First-principles data

At the r2SCAN+rVV10 level, Sn<sub>2</sub>NaSb<sub>2</sub> (space group No. 160) shows an elongation of the Wulff shape of 1, an equilibrium crystal shape (ECS) flatness of 1.33, a fraction of the Wulff shape covered by the predominant {hkl} family of 21 %, a mean specific surface energy of the Wulff polyhedron of 0.52 J m⁻², a formation energy of a 5 nm nanoparticle of -0.035 eV atom⁻¹ and a sphericity of the equilibrium crystal shape of 0.95.
According to DFT (r2SCAN), La2ScZrN4 (space group P-3m1) has an elongation of the Wulff shape of 1.42, an equilibrium crystal shape (ECS) flatness of 1, a fraction of the Wulff shape covered by the predominant {hkl} family of 47 %, a mean specific surface energy of the Wulff polyhedron of 1.25 J m⁻², a formation energy of a 5 nm nanoparticle of -1.584 eV atom⁻¹ and a sphericity of the equilibrium crystal shape of 0.92.
According to r2SCAN+rVV10, AuBaC<sub>6</sub> (space group No. 166) has an elongation of the Wulff shape of 1, an equilibrium crystal shape (ECS) flatness of 9.65, a fraction of the Wulff shape covered by the predominant {hkl} family of 83 %, a mean specific surface energy of the Wulff polyhedron of 0.57 J m⁻² and a sphericity of the equilibrium crystal shape of 0.45.
According to DFT (r2SCAN), CmZnPO (space group No. 166) has an elongation of the Wulff shape of 1, an equilibrium crystal shape (ECS) flatness of 1.29, a fraction of the Wulff shape covered by the predominant {hkl} family of 70 %, a mean specific surface energy of the Wulff polyhedron of 0.65 J m⁻², a formation energy of a 5 nm nanoparticle of -1.864 eV atom⁻¹ and a sphericity of the equilibrium crystal shape of 0.84.
At the r2SCAN+rVV10 level, Zr<sub>3</sub>Sc<sub>5</sub>N<sub>8</sub> (space group No. 166) shows an elongation of the Wulff shape of 1, an equilibrium crystal shape (ECS) flatness of 1, a fraction of the Wulff shape covered by the predominant {hkl} family of 100 %, a mean specific surface energy of the Wulff polyhedron of 1.76 J m⁻², a formation energy of a 5 nm nanoparticle of -2.022 eV atom⁻¹ and a sphericity of the equilibrium crystal shape of 0.81.
At the DFT (r2SCAN) level, PtAg<sub>6</sub>F<sub>12</sub> (space group No. 148) shows an elongation of the Wulff shape of 1, an equilibrium crystal shape (ECS) flatness of 1.27, a fraction of the Wulff shape covered by the predominant {hkl} family of 34 %, a mean specific surface energy of the Wulff polyhedron of 0.28 J m⁻², a formation energy of a 5 nm nanoparticle of -1.322 eV atom⁻¹ and a sphericity of the equilibrium crystal shape of 0.88.
According to DFT (r2SCAN), ordered CaSn<sub>1.5</sub>Ge<sub>0.5</sub>P<sub>2</sub> (space group No. 12) has an elongation of the Wulff shape of 1.09, an equilibrium crystal shape (ECS) flatness of 2.26, a fraction of the Wulff shape covered by the predominant {hkl} family of 54 %, a mean specific surface energy of the Wulff polyhedron of 0.26 J m⁻², a formation energy of a 5 nm nanoparticle of -0.494 eV atom⁻¹ and a sphericity of the equilibrium crystal shape of 0.76.
According to r2SCAN+rVV10, BaNd5Te8 (space group I-4) has an elongation of the Wulff shape of 1.03, an equilibrium crystal shape (ECS) flatness of 1, a mean specific surface energy of the Wulff polyhedron of 0.62 J m⁻², a formation energy of a 5 nm nanoparticle of -1.607 eV atom⁻¹, a sphericity of the equilibrium crystal shape of 0.97 and a contribution of {001} to the surface area of the equilibrium crystal shape (ECS) of 4 %.
At the r2SCAN+D4 level, AgCuSb2S4 (space group C2/c) shows an elongation of the Wulff shape of 1.29, an equilibrium crystal shape (ECS) flatness of 1.04, a fraction of the Wulff shape covered by the predominant {hkl} family of 25 %, a mean specific surface energy of the Wulff polyhedron of 0.40 J m⁻², a formation energy of a 5 nm nanoparticle of -0.193 eV atom⁻¹ and a sphericity of the equilibrium crystal shape of 0.92.
According to DFT (r2SCAN), Sc6Ta3C8Br (space group P-31m) has an elongation of the Wulff shape of 1.07, an equilibrium crystal shape (ECS) flatness of 1, a fraction of the Wulff shape covered by the predominant {hkl} family of 82 %, a mean specific surface energy of the Wulff polyhedron of 1.13 J m⁻², a formation energy of a 5 nm nanoparticle of -0.632 eV atom⁻¹ and a sphericity of the equilibrium crystal shape of 0.83.
At the DFT (r2SCAN) level, Sm4IrGa12 (space group Im-3m) shows an elongation of the Wulff shape of 1, an equilibrium crystal shape (ECS) flatness of 1, a mean specific surface energy of the Wulff polyhedron of 1.22 J m⁻², a formation energy of a 5 nm nanoparticle of -0.494 eV atom⁻¹, a sphericity of the equilibrium crystal shape of 0.98 and a contribution of {100} to the surface area of the equilibrium crystal shape (ECS) of 20 %.
According to r2SCAN+rVV10, Na2Zn11S12 (space group P-3m1) has an elongation of the Wulff shape of 1, an equilibrium crystal shape (ECS) flatness of 1.52, a fraction of the Wulff shape covered by the predominant {hkl} family of 43 %, a mean specific surface energy of the Wulff polyhedron of 0.53 J m⁻², a formation energy of a 5 nm nanoparticle of -0.890 eV atom⁻¹ and a sphericity of the equilibrium crystal shape of 0.86.
At the r2SCAN+rVV10 level, Sc4TeSe2 (space group Cmcm) shows an elongation of the Wulff shape of 1.08, an equilibrium crystal shape (ECS) flatness of 1.08, a fraction of the Wulff shape covered by the predominant {hkl} family of 48 %, a mean specific surface energy of the Wulff polyhedron of 0.88 J m⁻², a formation energy of a 5 nm nanoparticle of -1.239 eV atom⁻¹ and a sphericity of the equilibrium crystal shape of 0.91.
According to DFT (r2SCAN), GaCoFe<sub>3</sub> (space group No. 8) has an elongation of the Wulff shape of 1.04, an equilibrium crystal shape (ECS) flatness of 1.07, a mean specific surface energy of the Wulff polyhedron of 2.09 J m⁻², a formation energy of a 5 nm nanoparticle of 0.081 eV atom⁻¹ and a sphericity of the equilibrium crystal shape of 0.95.
According to DFT (r2SCAN), Sc<sub>5</sub>GeSe<sub>5</sub> (space group No. 12) has an elongation of the Wulff shape of 1.05, an equilibrium crystal shape (ECS) flatness of 1.1, a fraction of the Wulff shape covered by the predominant {hkl} family of 36 %, a mean specific surface energy of the Wulff polyhedron of 0.60 J m⁻², a formation energy of a 5 nm nanoparticle of -1.669 eV atom⁻¹ and a sphericity of the equilibrium crystal shape of 0.82.
At the DFT (r2SCAN) level, Zr<sub>2</sub>Sc<sub>2</sub>CsN<sub>5</sub> (space group No. 194) shows an elongation of the Wulff shape of 1 and a fraction of the Wulff shape covered by the predominant {hkl} family of 87 %.